Crystal & Case & Functional & Remark & Result \\
\hline
bare TiN(100) surface & C atom (in C11H10Co2O5; bonded to O and Co; one of 4 alike) of the adsorbed product of the step CCTBA → CO* + C11H10Co2O5* (CCTBA dissociates at its Co-C bond), adsorbed at an areal density of 0.86/nm² & r²SCAN+rVV10 & the product may have lower forms & bonded C–O distance 1.18 Å; bonded C–Co distance 1.72 Å; height along the surface normal, measured from the adsorbate-free slab's topmost heavy atom 3.0 Å \\
hydroxylated (0001) surface of α-Al₂O₃ with a bridging OH density of 15.3 nm⁻² & C atom (in a molecule with no bond to the surface; bonded to O and Co; one of 6 alike) of intact adsorbed dicobalt hexacarbonyl tert-butylacetylene, adsorbed at an areal density of 0.73/nm² & r²SCAN+rVV10 & - & bonded C–O distance 1.14 Å; bonded C–Co distance 1.79 Å; height along the surface normal, measured from the adsorbate-free slab's topmost heavy atom 3.3 Å \\
hydroxylated wz-ZnO(0001) (5.6 μ-OH nm⁻²) & C atom (bonded to O and Mo; one of 5 alike) of intact adsorbed Mo(CO)6, adsorbed at an areal density of 0.92/nm² & r²SCAN+rVV10 & the slab has an unscreened polarization field; a bond of the surface opens & bonded C–O distance 1.15 Å; bonded C–Mo distance 2.05 Å; height along the surface normal, measured from the adsorbate-free slab's topmost heavy atom 3.4 Å \\
NH₂-, OH- and NH-terminated amorphous Si₂N₂O (1.7, 3.4 and 3.4 per nm², respectively) & C atom (bonded to O and 2 C) of intact adsorbed hexafluoroacetylacetone (enol), adsorbed at an areal density of 0.85/nm² & r²SCAN+rVV10 & one small patch, and a learned potential made the glass; the surface is metastable, as it has a lower form; at best metastable, as a reacted form is lower & bonded C–O distance 1.32 Å; shortest C–C bond 1.34 Å; longest C-C bond distance 1.51 Å; height along the surface normal, measured from the adsorbate-free slab's topmost heavy atom 0.6 Å \\